Computed values

* orthorhombic LaTiO3 (Pnma), (100) surface, 8.4 Å film: PBEsol+DMFT largest local d moment surviving at long times in the paramagnet 0.426 μB, largest instantaneous d-shell magnetic moment 1.331 μB, quasiparticle mass enhancement 1.575